When tetragonal BaPb2SnTe4 [P4/mmm, No. 123] is calculated with mBEEF, the mh* (harmonic average over directions) is 0.190 m_0.
When rhombohedral NaCaCdInBr6 [R3, No. 146] is calculated with r2SCANh, the formation energy referenced to the R3 phases of NaCa2InBr6 and NaCd2InBr6 is 4.103 meV atom⁻¹.